Simulation summary

| Compound | System | Theory | Remark | Result | lab value |
|---|---|---|---|---|---|
| pristine (100) surface of TiN | reaction Ru(tmm)(CO)3 → Ru(tmm)(CO)2* + CO* (Ru(tmm)(CO)3 = tricarbonyl(trimethylenemethane)ruthenium) at a full inhibitor layer of butyltrihydroxysilane (bound by Si(nBu)(OH)3 → SiC4H11O3* + ½ H2; 5.6 per nm²), in-plane cell area 1.78 nm², pressure of the gas 10 Pa | transition-state theory on optB88-vdW//r2SCAN+rVV10 | not checked against measurements; a surface atom is drawn up, over an unknown barrier; from a constrained structure, not a true saddle; its electronic state is in doubt; with estimated vibrations | log10[k(250 °C)/s⁻¹] for the adsorbed precursor state reacting -85.1 | - |
| tetragonal (P42/nmc) Hf₀.₅Zr₀.₅O₂ co-doped with Ga on 3.12% and Sc on 3.12% of the cation sites, with compensating vacancies on 1.56% of the O sites | stress-free, Hf₁₅Zr₁₅GaScO₆₃ SQS supercell, one configuration | HSE06 on r2SCAN+rVV10 geometries | the same calculation in r2SCAN+rVV10 missed its lab check | energy difference from the polar Pca2_1 phase, E − E(Pca2_1) 24.3 meV per formula unit | - |
| Al₂MgO₄ spinel | B_O center | DFT-HSE06 | an unsure finite-size correction; the host's gap may be too narrow | (5+/3+) transition level above the valence band 2.44 eV; (5+/3+) transition level below the conduction band 4.74 eV | - |
| Al(CH₃CH(CH₂)CH₃)3Cl* + RhCl₂* → Al(CH₃CH(CH₂)CH₃)2Cl* + Rh(CH₃CH(CH₂)CH₃)Cl₂* on the Al/Rh-terminated RhAl(110) surface | - | r2SCAN+rVV10//rev-vdW-DF2 | the same calculation in rev-vdW-DF2 missed its lab check; a much lower path may exist; further bonds break past the saddle | activation energy relative to the separately adsorbed reactants 1.28 eV | - |
| gaseous AlH3(OH2) | name: aquatrihydridoaluminium | CCSD(T)//ωB97X-D3(BJ) | not checked against measurements | first vertical ionization energy 10.36 eV; adiabatic ionization energy (AIE) 9.10 eV | - |
| Ge | Mn_Ge center | r2SCAN with HSE06 band edges | an unsure finite-size correction; not converged with the cell's size; spin-orbit coupling matters here, and is left out; less sure for a partly filled d or f shell; this method missed its lab check | (0/−) acceptor level above the valence band 0.17 eV; (0/−) acceptor level below the conduction band 0.59 eV | Ge (Fd-3m): defect level above the valence band = 0.16 eV (for Mn, acceptor, deep level), defect level below the conduction band = 390 meV, or 0.39 eV (single crystal, for Mn, acceptor, n-type, approximate, temperature-dependent resistivity) |
| gas-phase ion-pair dissociation e⁻ + BH₂(PH₃) → BH(PH₃)⁺ + H⁻ + e⁻ | - | PBE0-D3(BJ)//ωB97X-D3(BJ) | not checked against measurements | 0 K thermochemical limit for the reaction 10.62 eV | - |
| gas-phase electron–SiH₂F collision process yielding the SiHF⁺ fragment ion, a neutral H atom and 2 free electrons | - | r2SCAN-D4//ωB97X-D3(BJ) | not checked against measurements | 0 K thermochemical limit for the reaction 11.94 eV | - |